Computed values

* decomposition of SiH$_{3}$N(CH$_{3}$)$_{2}$* to SiH$_{2}$N(CH$_{3}$)$_{2}$* + H* over silicon-terminated tetragonal WSi$_{2}$(112) with preadsorbed bromine (6.4 atoms/nm²), 1.24 nm² cell: rev-vdW-DF2 (remark: the layer has a lower arrangement that the search missed; the surface itself rearranges; the layer rearranges into a higher form than its reference, and a lower one may exist; DFT didn't follow the whole path) r(Si···H) of the scissile bond in the transition structure 1.59 Å, modulus of the imaginary harmonic frequency of the transition structure on a rigid slab 167 cm-1, q$_{ads}$(TS), net Bader charge -0.38 e, change in forward activation energy on including zero-point energy 0.02 eV
* amorphous In-Ga-Zn-O (In:Ga:Zn = 4:1:1), O atom (bonded to 2 In and 2 Zn; 3.41 Å from the defect) at an O vacancy with one H 4.2 Å away (charge -1; as H on metal; the missing O was bonded to 1 In and 2 Ga; the metals nearest to the vacant site are Zn at 1.7 Å, In at 1.8 Å, In at 2.3 Å, In at 2.4 Å and Ga at 3.5 Å): DFT (r2SCAN) (remark: such values missed their lab check; a learned potential made the glass; metals trap two of the electrons, and in HSE06 such forms are almost never as stable as charge +1) ¹⁷O C_Q 2.64 MHz, EFG asymmetry parameter η 0.56
* rutile germanium oxide, Cu$_{\mathrm{i}}$, in the lowest form on its migration path: DFT (r2SCAN) (remark: a rival form or path lies close; not checked against measurements) Ω$_{rel}$ for q = +1 with E$_{F}$ at the valence-band maximum 14.0 Å3, ΔV$_{rel}$ (q = +1, E$_{F}$ = E$_{C}$) 22.2 Å3
* corundum (aluminium oxide), nearest-neighbor C$_{\mathrm{Al}}$–V$_{\mathrm{O}}$ pair, net spin 0 μB at charge +1 and 1 μB at charge 0, in a metastable form at charge +1: hybrid DFT (HSE06) (remark: it has rearranged away from the named sites; one charge is never the lowest (negative U); such energies were too low in their lab check) vertical emission energy for radiative capture of an electron by the defect in charge state +1 2.36 eV, E$_{opt}$ (vertical), electron photoionization to the conduction band from charge 0 5.90 eV, vertical photoluminescence energy for hole capture at charge 0 2.22 eV, Franck-Condon photoionization energy for hole release from charge +1 5.75 eV